## Ca₂SiB₂O₇ (space group P4̄2₁m)
r²SCAN results
net spin moment: 0.00 Bohr magnetons per atom

## ZnV2O6 (space group C2/c)
r2SCAN+U results
net spin moment: 0.00 Bohr magnetons per atom

## SnZr₂Ge₂Te (space group Cmcm)
r²SCAN results
net spin moment: 0.00 Bohr magnetons per atom

## Cs2TlBiS3 (space group P-1)
r2SCAN+rVV10 results
net spin moment: 0.00 Bohr magnetons per atom

## Zr₈C₂O (space group C2/m)
r²SCAN results
net spin moment: 0.00 Bohr magnetons per atom

## W₃TiNaSi₈N₁₆ (space group P6̄m2)
r²SCAN results
net spin moment: 0.00 Bohr magnetons per atom

## Al₈In₁₀ZnSiP₂₀ (space group P1)
r2SCAN+rVV10 results
net spin moment: 0.00 Bohr magnetons per atom

## Hf₃AlN (hafnium aluminum nitride) (space group Cmcm)
r²SCAN results
net spin moment: 0.00 Bohr magnetons per atom